With HSE06 hybrid DFT, we obtain for C1 Si1 (Amm2, orthorhombic) a theoretical minimum direct band gap of 1.102 eV. In experiments on C1 Si1 (cubic, F-43m), the smallest direct gap is 6.0 eV (300 K). Calculations on the Pd5 Zr3 (110) surface (P4/mmm, tetragonal) (film thickness 9.7 Å) with GGA-PBEsol yield a surface energy σ of 1.62 J/m².